Task: estimate the LAK ΔSCF on r2SCAN geometries result for a Ga atom (with a share of the trapped electrons; neighbours O at 1.90, 1.91 and 1.91 Å; nearest metal Ga at 2.47 Å; 1.51 Å from the defect) at an O vacancy with one H 2.8 Å away (charge -1; as H on metal; the missing O was bonded to 3 Ga; the metals nearest to the vacant site are Ga at 1.5 Å, Ga at 1.6 Å, Ga at 2.3 Å, Ga at 2.9 Å and Ga at 3.1 Å) in amorphous Ga-Zn mixed oxide with a molar Ga-to-Zn ratio of 5:1 (remark: not checked against measurements; a learned potential made the glass; metals trap two of the electrons; without the cell's charged background, about 0.2 eV higher per unit of positive charge).
Answer: XPS chemical shift ΔE_b of the Ga 2p level relative to its mean in the defect-free film -0.77 eV